At the rev-vdW-DF2 level, a (110) film of Cr3Pd2 (about 8 Å thick, with Ta for the outermost Cr) shows a net moment of 0.0 μB per atom.